DFT results

* copper(II) selenide, slab model of the (110) surface, about 8 Å thick, with Te for the outermost Se: DFT (LDA) vacuum work function 5.2 eV
* C15 CaAl2 in Fd-3m, Ga substituting for Al, 1 in 16: RPBE+D3 density of electronic states g(E) within roughly 0.4 eV on either side of the Fermi level 0.507 states/eV per atom